Simulation summary

When an AlGaAs2 (112) (P-4m2) [zincblende (110)]/magnesium germanium arsenide (110) (I-42d) heterostructure is calculated with r2SCAN+rVV10 with HSE06 band edges (remark: not checked against measurements), the barrier height for holes going from the film to the substrate is 0.06 eV and the barrier height for electrons going from the substrate to the film is 0.30 eV.
We ran r2SCAN with HSE06 band edges on a Sc2Pt/AlGaAs2 (001) Schottky junction (remark: this method failed its lab check) and found that its electron Schottky barrier is 0.62 eV and its hole Schottky barrier is 1.12 eV.
We ran r2SCAN+rVV10 on gold (110) (Fm-3m) on a bismuth silicon oxide (110) (I23) substrate (remark: this method failed a lab check: work of separation) and found that its work of interfacial separation is 0.74 J/m².
We ran HSE06 + SOC on a gallium arsenide/InxAl1−xAs (x = 0.0625) heterostructure, coherently strained to (110)-oriented GaAs and found that its barrier height for electrons going from the first layer to the second layer is 0.108 eV, its barrier height for holes going from the first layer to the second layer is 0.485 eV, its calculated band gap Eg of the first layer is 1.304 eV and its calculated band gap Eg of the second layer is 1.897 eV.
We ran r²SCAN on a Ti2Ga/aluminum nitride (000-1) Schottky junction and found that its specific interfacial energy is 2.06 J/m².
When titanium disilicide (010) (Cmcm) on a scandium trialuminide (100) (Pm-3m) substrate is calculated with r2SCAN+rVV10, the shortest nearest-neighbor distance across the interface is 2.69 Å.
We ran r2SCAN+rVV10 on Ir(111) on SrMoO4(112) (scheelite structure) (remark: this method failed a lab check: a work of adhesion's change between two substrates) and found that its work of separation (WoS) is 0.77 J/m², its work of adhesion (lesser of the work of separation and twice the metal surface energy) is 0.77 J/m² and its Young contact angle θY is 137 deg.
We ran r2SCAN+rVV10 with HSE06 band edges on a strontium hafnate (010) (Pnma)/barium titanate (100) (P4mm) heterostructure and found that its barrier height for holes going from the film to the substrate is -0.43 eV and its barrier height for electrons going from the substrate to the film is 2.03 eV.
We ran r²SCAN on a-SiO2/largely crystalline HfO2 with a dipole layer of mixed oxide, 75% Ce plus 25% Eu (remark: a learned potential made the glass) and found that its ΔVT is -0.483 V, its increase in stack thickness is 2.936 Å and its per-cation energy referenced to the corresponding crystalline oxide is 0.378 eV.
We ran r2SCAN with HSE06 band edges on a trimolybdenum silicide/Ga2AsP (110) Schottky junction (remark: this method failed a lab check: a barrier's change between two contacts on one III–V crystal; this method failed a lab check: a barrier's change between two nitrides or other such compounds on Si or Ge) and found that its electron Schottky barrier is 0.84 eV and its hole Schottky barrier is 0.97 eV.
We ran r2SCAN with HSE06 band edges on a lanthanum/zinc telluride (001) Schottky junction (remark: this method failed a lab check: a barrier's change between two contacts on one III–V crystal; this method failed a lab check: a barrier's change between two nitrides or other such compounds on Si or Ge) and found that its electron Schottky barrier is 0.25 eV and its hole Schottky barrier is 1.71 eV.
When an AlGa3N4 (010) (Cm) [wurtzite (11-20)]/indium(I) iodide (010) (Cmcm) heterostructure is calculated with r2SCAN+rVV10 with HSE06 band edges, the barrier height for holes going from the film to the substrate is -1.52 eV and the barrier height for electrons going from the substrate to the film is 0.80 eV.
When the Rh3Ir/amorphous zirconia interface is calculated with r2SCAN with HSE06 band edges (remark: a learned potential made the glass; doubtful), the hole Schottky barrier is 3.109 eV.
When In substituting for Ga at the Pd(001)/GaAs(001) interface (1.56×10¹⁴ cm⁻²) is calculated with HSE (remark: an idealized interface; the same calculation in r2SCAN failed its lab check on Si and Ge), the n-type SBH is 0.81 eV and the ΦBp is 0.54 eV.
We ran HSE on H as an interstitial at the interface of NiGe(010) on Ge(001) (1.55×10¹⁴ per cm²) (remark: another sort of site lies lower; an idealized interface; the same calculation in r2SCAN failed its lab check) and found that its energy change on moving the impurity from bulk germanium to the interface is -1.39 eV, its segregation energy from bulk NiGe is -0.46 eV and its partitioning energy (bulk NiGe minus bulk Ge) is -0.94 eV.
We ran r2SCAN+rVV10 with HSE06 band edges on a potassium fluoride (100) (Fm-3m)/barium titanate (100) (P4mm) heterostructure and found that its barrier height for holes going from the film to the substrate is -3.08 eV and its barrier height for electrons going from the substrate to the film is 2.04 eV.